Computed values

Calculations on SrCaB12 in P4/mmm with r2SCAN yield an interband ε2 (3 eV) of 6.6 and an interband ε2 (5 eV) of 7.8. With r2SCAN, we obtain for LaAuGe3 in Cmcm an interband ε2 (3 eV) of 16 and an interband ε2 (5 eV) of 6.3.